Simulation summary

Crystal & System & Functional & Remark & Result \\
\hline
a-In-Zn-O (cation ratio In:Zn = 2:1) & O atom (bonded to 3 In; 2.93 Å from the defect) at two interstitial H from a split H2 (charge 0; as one H on metal and a hydroxyl; the metals nearest to either H are Zn at 1.6 Å, Zn at 1.7 Å, In at 2.6 Å, Zn at 2.6 Å and In at 2.6 Å) & HSE06 on r2SCAN geometries & such values missed their lab check; a learned potential made the glass & quadrupole coupling C_Q of ¹⁷O -3.25 MHz \\
Pca21 Hf0.5Zr0.5O2 with N replacing 1.56% of the anions and F replacing 1.56% of the anions & zero stress, single Hf16Zr16O62NF SQS, homogeneous polarization switching via Pbcm, O ions crossing the cation planes & r2SCAN & not checked against measurements & switching barrier 158.6 meV per formula unit; energy of the reversed state relative to the start, with the dopants left in place 2.5 meV per formula unit; spontaneous polarization (half the charge switched along c) 67.7 μC/cm² \\
silicon (Si) & Ti_i center, charge 0, spin 1, about C3v symmetry, nucleus: Si with 4 Si at 2.35 to 2.36 Å, 4.52 Å from the atom with the most spin, mean of 3 alike & r2SCAN on HSE06 geometries & the ground state is unsure & net spin on the atom (in its Voronoi cell) 0.003 electrons \\
amorphous InGaZnO_x (In/Ga/Zn molar ratio 1/3/2) & Zn atom (bonded to 4 O; 3.47 Å from the defect) at interstitial H (charge -1; as H on metal; nearest metals In at 1.9 Å, Ga at 1.9 Å, Zn at 2.0 Å, Ga at 3.1 Å and Ga at 3.3 Å) & HSE06 on r2SCAN geometries & such values missed their lab check; a learned potential made the glass; usually not the lowest form at this charge & quadrupole coupling C_Q of ⁶⁷Zn -18.2 MHz \\